At the r2SCAN + Landauer transport level, Si substituting for Sc at the Σ3 (112)[1-10] symmetric tilt grain boundary in L12 Al3Sc (0.61 solute atoms per nm²) (remark: this method missed its lab check on pure metals' clean boundaries; may not be converged) shows a RA_doped − RA_clean of 0.030 fΩ m², an area-normalized resistance of 1.81 fΩ m², an average electron reflection coefficient of 50.4 % and a G/A (Landauer) of 0.2786 ×10¹⁵ S/m². At the PBEsol + Landauer transport level, Mn at the Σ5 (310)[001] symmetric tilt grain boundary in bcc Mo (substituting for Mo, 6.37 solute atoms per nm²) (remark: the same calculation in r2SCAN missed its lab check on pure metals' clean boundaries; the functionals differ widely on the added resistance; what a magnetic solute adds depends strongly on the functional; the functionals differ on the solute's moment; may not be converged) shows a RA_doped − RA_clean of 0.116 fΩ m², an area-normalized resistance of 0.754 fΩ m², an average electron reflection coefficient of 48.8 % and a G/A (Landauer) of 0.6472 ×10¹⁵ S/m². At the PBEsol + Landauer transport level, W at the Σ5 [001] symmetric tilt grain boundary with (210) boundary plane in fcc Rh (substituting for Rh, 6.19 solute atoms per nm²) (remark: the same calculation in r2SCAN missed its lab check on pure metals' clean boundaries; may not be converged) shows a RA_doped − RA_clean of 0.447 fΩ m², an area-normalized resistance of 0.765 fΩ m², an average electron reflection coefficient of 64.2 % and a G/A (Landauer) of 0.8389 ×10¹⁵ S/m². At the PBEsol + Landauer transport level, Sn substituting for Al at the Σ3 (112)[1-10] symmetric tilt grain boundary in CsCl-type NiAl (1.24 solute atoms per nm²) (remark: the same calculation in r2SCAN missed its lab check on pure metals' clean boundaries; may not be converged) shows a RA_doped − RA_clean of 0.021 fΩ m², an area-normalized resistance of 0.302 fΩ m², an average electron reflection coefficient of 24.1 % and a G/A (Landauer) of 0.7979 ×10¹⁵ S/m². According to LAK + Landauer transport, the B-decorated (11-21)[1-100] symmetric tilt grain boundary in hcp Ru (interstitial, 1.19 solute atoms per nm²) (remark: the same calculation in r2SCAN missed its lab check on pure metals' clean boundaries; may not be converged) has a RA_doped − RA_clean of 0.079 fΩ m², an area-normalized resistance of 0.477 fΩ m², an average electron reflection coefficient of 42.8 % and a G/A (Landauer) of 0.8973 ×10¹⁵ S/m². At the LAK + Landauer transport level, the (101) symmetric tilt grain boundary about the [010] axis in θ-CuAl2, with S replacing Al (1.08 solute atoms per nm²) (remark: the same calculation in r2SCAN missed its lab check on pure metals' clean boundaries; a lower structure of the clean boundary exists; may not be converged) shows a RA_doped − RA_clean of 0.105 fΩ m², an area-normalized resistance of 0.782 fΩ m², an average electron reflection coefficient of 42.8 % and a G/A (Landauer) of 0.5475 ×10¹⁵ S/m². At the r2SCAN + Landauer transport level, Ag at the Σ5 (210)[001] symmetric tilt grain boundary in fcc Cu (substituting for Cu, 7.0 solute atoms per nm²) (remark: this method missed its lab check on pure metals' clean boundaries) shows a RA_doped − RA_clean of 0.105 fΩ m², an area-normalized resistance of 0.247 fΩ m², an average electron reflection coefficient of 22.3 % and a G/A (Landauer) of 0.8997 ×10¹⁵ S/m². At the PBEsol+SOC + Landauer transport level, H at the Σ5 [001] symmetric tilt grain boundary with (210) boundary plane in fcc Ir (interstitial, 3.03 solute atoms per nm²) (remark: the same calculation in r2SCAN missed its lab check on pure metals' clean boundaries) shows a RA_doped − RA_clean of -0.014 fΩ m², an area-normalized resistance of 0.484 fΩ m², an average electron reflection coefficient of 48.7 % and a G/A (Landauer) of 1.004 ×10¹⁵ S/m². According to PBEsol + Landauer transport, the interstitially B-doped (113) twin boundary of C54-TiSi2 (1.4 solute atoms per nm², with a the shortest axis and c the longest) (remark: the same calculation in r2SCAN missed its lab check on pure metals' clean boundaries; may not be converged) has a RA_doped − RA_clean of 0.080 fΩ m², an area-normalized resistance of 1.74 fΩ m², an average electron reflection coefficient of 51.1 % and a G/A (Landauer) of 0.2938 ×10¹⁵ S/m². At the PBEsol + Landauer transport level, RuAl (CsCl structure) Σ3 (111)[1-10] STGB containing interstitial N (6.49 solute atoms per nm²) (remark: the same calculation in r2SCAN missed its lab check on pure metals' clean boundaries; the solute hardly binds there; the solute's site lies off the boundary plane; the functionals differ widely on the added resistance; may not be converged) shows a RA_doped − RA_clean of 0.090 fΩ m², an area-normalized resistance of 1.58 fΩ m², an average electron reflection coefficient of 68.7 % and a G/A (Landauer) of 0.4338 ×10¹⁵ S/m². At the PBEsol + Landauer transport level, Cu_Si substitution at the Σ11 (113)[1-10] STGB in CaF2-type CoSi2 (1.07 solute atoms per nm²) (remark: the same calculation in r2SCAN missed its lab check on pure metals' clean boundaries; may not be converged) shows a RA_doped − RA_clean of -0.19 fΩ m², an area-normalized resistance of 1.68 fΩ m², an average electron reflection coefficient of 57.7 % and a G/A (Landauer) of 0.3432 ×10¹⁵ S/m².